First-principles data

m-HfO2(-111) fluorinated to 18.3 F atoms/nm², recoil ejection of HfF from the surface, kick along the outward surface normal applied to HfF as a unit, 3 Hf-O and 4 Hf-F surface bonds, Hf 1.78 Å beneath the topmost atom, 1.31 nm² supercell, T = 0 K by r²SCAN molecular dynamics (remark: not checked against measurements) => outward kinetic energy left to the HfF3 once it has escaped (estimated after a recoil of 13.96 eV) 0.62 eV, outward kinetic energy left to the HfF3 once it has escaped (estimated after a recoil of 17.21 eV) 3.97 eV, outward kinetic energy left to the HfF3 once it has escaped (estimated after a recoil of 28.68 eV) 14.08 eV